When the S_Ge–P_Ge complex in diamond-cubic Ge [Fd3̄m] (trigonal C_3v center with net charge +1, cell parameters taken from experiment) is calculated with DFT-PBEsol, the average P–Ge bond length (3 bonds of the defect P, 64-site supercell, single k-point) is 2.351 angstrom and the average S–Ge bond length (3 bonds of the defect S, 64-site supercell, single k-point) is 2.393 angstrom.